Simulation summary

[r2SCAN+rVV10] α-cristobalite SiO2(101) with 4.9 single silanols per nm², etch step (*O)Si(CH3)3 + HF(g) + H2O(g) → *OH + H2O(g) + SiF(CH3)3(g) (HF breaking the last Si-O back bond, with H2O as the proton's relay), 1.63 nm² cell: O–H distance of the newly created bond at the product geometry = 0.97 angstrom